Simulation summary

- interstitial H near the interface of SiO2 on Si(001) (model 3), 5.6 Å into the amorphous SiO2 from interface 1, bonded to 1 O at charge +1, bonded to 1 Si at charge -1: TASK (remark: one site in one model; one charge is only metastable; a lower state of another sort isn't counted; its depth differs with its charge; the same calculation in HSE06 missed its lab check) 0/-1 trap level above the silicon valence band edge -0.24 eV